Simulation summary

Formula & System & Method & Remark & a$_{iso}$ for ⁶⁹Ga [MHz] & Gallium-69 principal hyperfine value of least magnitude [MHz] & Principal ⁶⁹Ga hyperfine coupling constant of intermediate magnitude [MHz] & ⁶⁹Ga hyperfine coupling A$_{zz}$ (largest-magnitude principal value) [MHz] \\
\hline
amorphous InGaZnO4 & Ga atom (neighbours O at 1.89, 1.93, 1.99, 2.03, 2.05 and 2.11 Å; nearest metal Ga at 2.86 Å; 4.51 Å from the defect) at an O vacancy (charge +1; the missing O was bonded to 2 Ga and 1 Zn; nearest metals Ga at 1.7 Å, Ga at 1.8 Å, Zn at 2.0 Å, In at 3.7 Å and Zn at 3.8 Å) & HSE06 on r2SCAN geometries & not checked against measurements; a learned potential made the glass; this method's Ga and In couplings were 30 to 70% too small in two measured radicals; the isotropic part lacks core polarization; this form is never the stable one in HSE06 & 38.0 & 36.6 & 36.7 & 40.7 \\